DFT results

r²SCAN+rVV10 predicts that Fe4PSe3 (space group P4mm) has a mass density of 5.06 g cm⁻³, a cohesive energy E_c of 4.18 eV atom⁻¹ and a Fermi-level density of states of 0.456 per eV per atom. r²SCAN+rVV10 gives B1 LaSb a K of 57 GPa, a rigidity modulus of 34 GPa and a Young's modulus E of 85 GPa. Experiment gives LaSb (Fm-3m) a bulk modulus of 71.5 GPa. DFT-PBE predicts that Sc2Rh (space group I4/mmm) has a mass density of 5.29 g cm⁻³, a cohesive energy E_c of 5.27 eV atom⁻¹ and a Fermi-level density of states of 1.04 per eV per atom. r²SCAN+D4 gives NbI3Br (space group Cmc21) an atomic volume of 35.7 A^3/atom. r²SCAN+rVV10 predicts that BaSeF (space group C2/m) has an atomic volume of 24.4 A^3/atom. r²SCAN+rVV10 gives spinel Co2TiO4 (space group Fd-3m) a calculated smallest valence-to-conduction band separation at the same k-point of 0.64 eV. DFT-PBE predicts that Na2S2O6 (space group Pnnm) has a magnetic moment of 0.00 μB per atom. r²SCAN+U gives MnPd2F6 (space group Pnnm) a formation energy from the elements of -1.94 eV atom⁻¹.